{"compound": "In interstitial in a-Cu50Zr50", "system": "atom relaxed after insertion at the largest voids, unweighted mean over sites", "method": "RPBE on r2SCAN geometries", "remark": "the same calculation in r2SCAN missed its lab check; a learned potential made the glass; some hops don't start from their lowest state; some hops end in hardly any well; single hops understate the barrier to diffusion", "activation energy of the lowest-barrier elementary jump [eV]": 0.72}
{"compound": "Sn on Ru's site in amorphous Ru46W28N26", "system": "mean over sites", "method": "r2SCAN meta-GGA", "remark": "not checked against measurements; a learned potential made the glass; some hops end in hardly any well; only 1 site gave a value; sites were chosen for an easy hop of the host's atom", "hopping barrier to a neighbouring vacant Ru site [eV]": 0.09, "ΔEa vs Ru self-diffusion, vacancy hop (barrier difference − binding) [eV]": -1.77}
{"compound": "Re", "space_group": "P63/mmc", "system": "free-standing 1.05 nm diameter [10-10] nanowire, 28 atoms per repeat", "method": "r2SCAN meta-GGA", "fraction of bulk bonds broken in the ideal cut (bond cutoff 3.29 Å) [%]": 25, "proportion of under-coordinated atoms in the unrelaxed, as-cut geometry [%]": 71}
{"compound": "step in which adsorbed CH3OH and adsorbed Cl react to give adsorbed CH3O and adsorbed HCl on Rh(100)", "method": "harmonic transition-state theory on optB88-vdW//rev-vdW-DF2", "remark": "the same calculation in rev-vdW-DF2 missed its lab check on barriers; freeing the products takes more than this barrier; the path's real top is probably higher; only an estimate, as no saddle converged; a reactant or product has no intact minimum", "log10(kf/s⁻¹) at 200 °C, per site at unit coverages": 1.0, "log10(kf/s⁻¹) at 300 °C, per site at unit coverages": 3.3, "log10(kf/s⁻¹) at 400 °C, per site at unit coverages": 4.9}
{"compound": "additional H atom in a-TaC", "system": "average over simulation cells, without tunneling correction", "method": "r2SCAN + harmonic transition-state theory", "remark": "not checked against measurements; the glass itself settled at a site, which makes this unsure; for H in metallic glasses such barriers are mostly above the measured ones; a learned potential made the glass; may be off by several orders of magnitude", "base-10 logarithm of the diffusivity in m²/s at 25 °C": -33.0, "base-10 logarithm of the diffusivity in m²/s at 100 °C": -27.6, "base-10 logarithm of the diffusivity in m²/s at 400 °C": -18.1}
{"compound": "perovskite BaTiO3 with 1 Bi and 1 Li both substituting for Ba per 8 formula units", "system": "most stable ordering found, relaxed to zero stress, space group P4mm, pc axes ordered a ≤ b ≤ c, single domain at 0 K, clamped lattice", "method": "r2SCAN+rVV10 with PBEsol's Born charges and ε∞", "remark": "this method missed its lab check; the cell is polar, so this may be a frozen ferroelectric's response", "large-signal permittivity along b over ±1 MV/cm": 104, "induced polarization ΔP along b at E = 1 MV/cm [μC/cm²]": 9.14, "volumetric capacitive energy density at 1 MV cm⁻¹ along b [J/cm³]": 3.89}
{"compound": "ferroelectric orthorhombic HfO2", "system": "complex of Y replacing Hf and Ta replacing Hf, charge -1, spin 1/2, about C1 symmetry, nucleus: Ta with 7 O at 1.95 to 2.29 Å, part of the defect and with the most spin", "method": "DD-PBE0 on HSE06 geometries", "remark": "transition-metal guests' couplings missed their lab check; the electron may be partly the host's own; the orbital term is left out, and may be large; the isotropic part lacks core polarization", "anisotropic hf constant b(¹⁸¹Ta) (defined by A∥ = a + 2b) [MHz]": -76.5}
{"compound": "hydroxyl-terminated α-Al2O3(0001) (15.3 μ-OH/nm²)", "system": "band of the rock of CH2 bonded to C and Ru (mixed with the bend of OH bonded to two Al; twist of CH2 bonded to C and Ru; the 3rd highest in wavenumber of 3 such; one mode per cell) at the reacting site after the step Ru(dmbd)(CO)3 → Ru(dmbd)(CO)2* + CO (dmbd = 2,3-dimethylbutadiene), in-plane cell area of 1.4 nm²", "method": "rev-vdW-DF2", "remark": "such values missed their lab check in r2SCAN+rVV10; the product may have lower forms", "ω_harm [1/cm]": 756}